First-principles data

Crystal  Functional  Energy of segregation [eV]
0.3% Ca-doped Al with 50 nm grains and Σ5(310) GBs  PBE  -1.51